[r2SCAN+rVV10] amorphous Ge27Ga14Si13Te46 (remark: a learned potential made the glass): harmonic heat capacity (100 K) = 0.188 J/(g K), harmonic heat capacity (150 K) = 0.223 J/(g K), harmonic heat capacity (200 K) = 0.241 J/(g K), harmonic heat capacity (250 K) = 0.251 J/(g K), harmonic heat capacity (300 K) = 0.257 J/(g K), harmonic heat capacity (400 K) = 0.263 J/(g K)
[r2SCAN+rVV10] amorphous Te–Se (79 at.% Te and 21 at.% Se) (remark: a learned potential made the glass): harmonic heat capacity (100 K) = 0.178 J/(g K), harmonic heat capacity (150 K) = 0.195 J/(g K), harmonic heat capacity (200 K) = 0.202 J/(g K), harmonic heat capacity (250 K) = 0.206 J/(g K), harmonic heat capacity (300 K) = 0.208 J/(g K), harmonic heat capacity (400 K) = 0.210 J/(g K)
[r2SCAN+rVV10] amorphous AlHfSiScOx (Al:Hf:Si:Sc = 32:31:26:11) (remark: a learned potential made the glass): harmonic heat capacity (100 K) = 0.163 J/(g K), harmonic heat capacity (150 K) = 0.258 J/(g K), harmonic heat capacity (200 K) = 0.337 J/(g K), harmonic heat capacity (250 K) = 0.400 J/(g K), harmonic heat capacity (300 K) = 0.449 J/(g K), harmonic heat capacity (400 K) = 0.517 J/(g K)
[r2SCAN+rVV10] amorphous Si88Al12 oxynitride with 66% N (remark: a learned potential made the glass): harmonic heat capacity (100 K) = 0.181 J/(g K), harmonic heat capacity (150 K) = 0.335 J/(g K), harmonic heat capacity (200 K) = 0.476 J/(g K), harmonic heat capacity (250 K) = 0.599 J/(g K), harmonic heat capacity (300 K) = 0.703 J/(g K), harmonic heat capacity (400 K) = 0.859 J/(g K)
[r2SCAN meta-GGA] amorphous Fe78P12B10 (remark: a learned potential made the glass): harmonic heat capacity (100 K) = 0.241 J/(g K), harmonic heat capacity (150 K) = 0.339 J/(g K), harmonic heat capacity (200 K) = 0.397 J/(g K), harmonic heat capacity (250 K) = 0.431 J/(g K), harmonic heat capacity (300 K) = 0.453 J/(g K), harmonic heat capacity (400 K) = 0.478 J/(g K)
[r2SCAN+rVV10] amorphous AlMgTiOx (Al:Mg:Ti = 58:21:21) (remark: a learned potential made the glass): harmonic heat capacity (100 K) = 0.242 J/(g K), harmonic heat capacity (150 K) = 0.414 J/(g K), harmonic heat capacity (200 K) = 0.561 J/(g K), harmonic heat capacity (250 K) = 0.678 J/(g K), harmonic heat capacity (300 K) = 0.770 J/(g K), harmonic heat capacity (400 K) = 0.893 J/(g K)
[r2SCAN+rVV10] amorphous AlSiO (atomic ratio Al:Si:O = 25:12.5:62.5) (remark: a learned potential made the glass): harmonic heat capacity (100 K) = 0.231 J/(g K), harmonic heat capacity (150 K) = 0.400 J/(g K), harmonic heat capacity (200 K) = 0.547 J/(g K), harmonic heat capacity (250 K) = 0.669 J/(g K), harmonic heat capacity (300 K) = 0.768 J/(g K), harmonic heat capacity (400 K) = 0.910 J/(g K)
[r2SCAN+rVV10] amorphous Ge–As–Sb–Te (44 at.% Ge, 6 at.% As, 20 at.% Sb and 30 at.% Te) (remark: a learned potential made the glass): harmonic heat capacity (500 K) = 0.248 J/(g K), harmonic heat capacity (600 K) = 0.249 J/(g K)
[r2SCAN+rVV10] amorphous ZrTiNbOx (Zr:Ti:Nb = 43:38:19) (remark: a learned potential made the glass): harmonic heat capacity (500 K) = 0.629 J/(g K), harmonic heat capacity (600 K) = 0.651 J/(g K)
[r2SCAN+rVV10] amorphous Al-Si-B-O-N (cation ratio Al:Si:B = 62:21:17, N/(N+O) = 0.47) (remark: a learned potential made the glass): harmonic heat capacity (500 K) = 1.03 J/(g K), harmonic heat capacity (600 K) = 1.10 J/(g K)
[r2SCAN+rVV10] amorphous Al50Si50 oxide (remark: a learned potential made the glass): harmonic heat capacity (500 K) = 0.991 J/(g K), harmonic heat capacity (600 K) = 1.05 J/(g K)
[r2SCAN+rVV10] amorphous Si78C22 at 2.515 g/cm³ (remark: a learned potential made the glass): harmonic heat capacity (100 K) = 0.247 J/(g K), harmonic heat capacity (150 K) = 0.419 J/(g K), harmonic heat capacity (200 K) = 0.556 J/(g K), harmonic heat capacity (250 K) = 0.660 J/(g K), harmonic heat capacity (300 K) = 0.736 J/(g K), harmonic heat capacity (400 K) = 0.834 J/(g K)